According to r2SCAN meta-GGA, the neutral hafnium vacancy (VHf) in Hf2AlN (space group R-3m) (28-atom cell, from the pure elements) has a defect formation energy of 2.40 eV.